Ni8Sb(110) surface (I4/mmm), 10.6 Å film by DFT-HSE06 -> calculated E_gap 0.0 eV